CuAlGaS3Br (space group #8), +4.5% shear, axes [001] and [010] | PBEsol (remark: doubtful) | total (electronic + ionic) dielectric constant 8.5
ordered Sc0.8Ga0.2N (space group #71) | PBEsol (remark: doubtful) | total (electronic + ionic) dielectric constant 72.4
ordered Mg0.75Cd0.25O (space group #47) | r2SCAN | total (electronic + ionic) dielectric constant 16.2
Ga3VO7 (space group #160), +2% (11-20) biaxial strain | r2SCAN | total (electronic + ionic) dielectric constant 10.2